Calculated properties

Within r2SCAN+rVV10, an isolated slab with 6 metal-atom layers built from bulk ferroelectric Pca21 HfO2 in the (100) orientation (bulk polarization along c, pristine surfaces) (remark: not checked against measurements) is found to have a mean bond length of surface oxygen with 2 cation neighbours of 2.01 Å, an average Bader charge of 2-fold coordinated surface O of -1.27 e, a mean bond length of surface oxygen with 3 cation neighbours of 2.07 Å, an average Bader charge of 3-fold coordinated surface O of -1.30 e, a mean bond length of surface oxygen with 4 cation neighbours of 2.22 Å and an average Bader charge of 4-fold coordinated surface O of -1.34 e.